Simulation summary

Ti4AlSnC2 (space group P-6m2), (11-20) surface, 4.6 Å film / PET-OMat-S (machine-learned potential) / surface energy: 2.12 J/m²
magnesium cadmium telluride (MgCdTe2) (space group R3m), (11-20) slab, 11.4 Å film / hybrid DFT (HSE06) / surface energy: 0.29 J/m²
Hf4C2AsTe (space group P-6m2), zirconium substitutional on hafnium (site 1 of 2), 1 in 16 / DFT (r2SCAN) / lattice constant a: 3.475 Å / lattice constant c: 12.77 Å / mean distance from the doped site to its 3 nearest neighbours: 2.366 Å / change in volume per atom: 0.258 %
cesium rubidium chromium fluoride (Cs2RbCrF6) (space group Fm-3m) / PET-OMat-S (machine-learned potential) / Poisson's ratio (Hill average): 0.306 / longitudinal speed of sound in a polycrystal: 3.452 km/s / transverse speed of sound in a polycrystal: 1.826 km/s / elastic Debye temperature: 222.2 K
berndtite (tin disulfide) (space group P-3m1), vanadium substitutional on tin, 1 in 9 / r2SCAN+D3(BJ) / lattice constant a: 3.635 Å / lattice constant c: 5.888 Å / mean distance from the doped site to its 6 nearest neighbours: 2.428 Å / change in volume per atom: -2.078 %
NaLaNiWO6 (space group P21/m), manganese substitutional on sodium, 1 in 4 / PBEsol+DMFT / largest lasting moment of a d shell in the paramagnet: 4.861 μB / largest instantaneous moment of a d shell: 4.876 μB
LaAuCu4 (space group F-43m), Pt substituting for Au, 1 in 4 / DFT (r2SCAN) / density of states within about 0.4 eV of the Fermi level: 0.464 states/eV per atom
Sc2O2ClBr (space group Pmm2) / r2SCAN+D3(BJ)-ATM / calculated smallest direct gap: 3.926 eV
cobalt silicide (Co5Si) (space group P4/mmm), (101) slab, 5.0 Å film / DFT-PBEsol / mean distance to the nearest neighbour: 2.289 Å / distance between the film's outermost nuclei: 3.943 Å / shortest distance between two atoms: 2.235 Å
Pd6Ge2S(10-10) surface (space group P-62m), 17.9 Å film / DFT (r2SCAN) / surface energy: 1.34 J/m²
Y-Sc-In-Al compound YScInAl (space group F-43m), (110) slab, 10.0 Å film / rev-vdW-DF2 / work function: 3.74 eV
chromium titanium niobium nitride (CrTi2NbN4) (space group P2/m) / hybrid DFT (HSE06) / largest spin moment on one atom: 2.607 μB
RaCdSbF (space group P4/nmm), tin substitutional on antimony, 1 in 8 / PET-MAD-S 1.6 (machine-learned potential) / substitution energy: 0.69 eV
Hf2TiSSe5 (space group P3m1), bromine substitutional on sulfur, 1 in 4 / PET-OMat-S+D3(BJ) (machine-learned potential) / substitution energy: 0.24 eV
rubidium scandium sulfide (RbScS2) (space group R-3m), (11-20) slab, 9.5 Å film / hybrid DFT (HSE06) / ionization potential: 4.74 eV
cesium gold arsenide (Cs5AuAs2) (space group R-3m) / r2SCAN+SOC / calculated smallest direct gap: 1.270 eV
C40 TaSi2 (space group P6422), Li substituting for Si, 5.56% Li / DFT-PBEsol / density of states within about 0.4 eV of the Fermi level: 0.277 states/eV per atom
Nb5Te (space group Cmmm), (010) surface, 6.9 Å film / hybrid DFT (HSE06) (remark: doubtful: it includes the strain energy of another functional's geometry) / surface energy: 3.05 J/m²
Ta-Nb-W-Ru compound Ta5NbW3Ru3 (space group Pm), neutral ruthenium-site vacancy (site 1 of 3), 24-atom cell / hybrid DFT (HSE06) (remark: doubtful: the average over energy may be far from the value at the Fermi level itself, and can even change the other way) / density of states within about 0.4 eV of the Fermi level: 0.320 states/eV per atom
Sc4AsSb3 (space group Cmmm), neutral Sb-on-As antisite, 32-atom cell / hybrid DFT (HSE06) / density of states within about 0.4 eV of the Fermi level: 0.124 states/eV per atom
molybdenum ruthenium telluride (Mo2RuTe4) (space group P-1), (100) slab, 13.8 Å film / DFT-PBEsol / electron affinity: 4.35 eV
SrCaNF (space group R3m) / r2SCAN-L / calculated smallest direct gap: 2.034 eV
Hf-Nb-Fe compound Hf5NbFe4 (space group P4/mmm), (101) slab, 12.2 Å film / hybrid DFT (HSE06) / calculated band gap: 0.00 eV
strontium iridium cobalt boride (SrIrCoB2) (space group I-4m2), (100) slab, 7.5 Å film / hybrid DFT (HSE06) (remark: doubtful: it includes the strain energy of another functional's geometry) / surface energy: 2.06 J/m²